{"formula": "Ba2Rh", "sg": "P-3m1, #164", "xc": "r2SCAN", "resistivity at 300 K [μΩ cm]": 51}